orthorhombic ScNiRuAl (Pmmm) by r2SCAN meta-GGA → elastic stiffness C11 265 GPa, elastic stiffness C12 117 GPa, elastic stiffness C13 107 GPa, elastic stiffness C22 274 GPa, elastic stiffness C23 109 GPa, elastic stiffness C33 271 GPa
tetragonal FeCoPd$_6$ (P4/mmm) by r2SCAN meta-GGA → net magnetic moment μ 0.96 μB per atom
tetragonal TiTaRhPt (I$\bar{4}$m2) by r2SCAN meta-GGA → N(E$_F$) 0.62 per eV per atom
Ba3Er4O9 (R32) by GW (G0W0 from r2SCAN) (remark: 4f levels left out) → calculated band gap 5.24 eV
monoclinic WAs$_2$O$_8$ (C2/m) by r2SCAN+rVV10 → m$_h$* along b 2.9 m₀
tetragonal ZrTiZnAl (P4mm) by r2SCAN meta-GGA → average volume per atom 17.3 A^3/atom
triclinic C$_{24}$H$_{28}$B$_2$CaN$_{16}$O$_2$ (P$\bar{1}$) by r2SCAN+rVV10 shifted to the HSE06 gap → refractive index extrapolated to infinite wavelength 1.67, optical permittivity ε$_{opt}$ 2.80, n at 589 nm 1.70, long-wavelength Δn 0.040, Δn at 589 nm 0.044, V$_d$ 35
orthorhombic Cr$_2$IrPt (Pmm2), 193Ir Mössbauer spectroscopy by r2SCAN meta-GGA → chemical isomer shift of Ir relative to iridium metal 0.90 mm/s
tetragonal CuO (cupric oxide) (P4$_2$/mmc) by r2SCAN meta-GGA → electric field gradient (EFG) V$_{zz}$ at copper nuclei 1.25 ×10²¹ V/m², Cu-site field-gradient asymmetry parameter 0.63, magnitude of the Cu quadrupole coupling constant 6.63 MHz, frequency of the uppermost Cu NQR line 3.53 MHz, electric field gradient (EFG) V$_{zz}$ at oxygen nuclei -0.60 ×10²¹ V/m², O-site field-gradient asymmetry parameter 0.84
Ga3O3(PO4) (R3m) by r2SCAN meta-GGA → n(O 2p) per atom summed over filled states 5.0, centroid of the occupied O 2p PDOS (E$_{VBM}$ = 0) -2.44 eV
orthorhombic Rb$_2$PtPo$_2$ (Immm) by r2SCAN shifted to the HSE06 gap + spin-orbit coupling → calculated blueshift of the absorption onset from the bandgap 1.03 eV, lowest photon energy with direct absorption coefficient α$_{dir}$ ≥ 10 μm⁻¹ 1.87 eV, ideal PCE at 0.5 μm absorber thickness (direct transitions only) 5.2 %
tetragonal V$_2$MoGe (P4$_2$/mmc) by r2SCAN meta-GGA → nearest-neighbour V–V distance 2.38 Å, nearest-neighbour Mo–Mo distance 2.45 Å, d$_{NN}$(V–Ge) 2.66 Å